DFT results

| Formula | Space group | Method | Volume [Å³/atom] |
|---|---|---|---|
| BeMgCsClF4 | R3m | HSE06 hybrid DFT | 16 |
| PaSmO4 | I4_1/amd | r2SCAN meta-GGA | 13 |